{"compound": "SrPd₂AsSb", "space_group": "I4mm", "method": "PET-MAD-S 1.6 (machine-learned potential)", "volume [Å³/atom]": 22}
{"compound": "PdNi₃Ge₂Si₂", "space_group": "Pm", "system": "(010) plane strained biaxially by +0.75%", "method": "GGA-PBE", "volume [Å³/atom]": 14}
{"compound": "Ti₃CN₂", "space_group": "P3̄m1", "method": "GFN1-xTB (tight binding)", "volume [Å³/atom]": 9}
{"compound": "HfSn₃O₈", "space_group": "Fmm2", "system": "3 GPa", "method": "PET-OMat-S+D3(BJ) (machine-learned potential)", "volume [Å³/atom]": 28}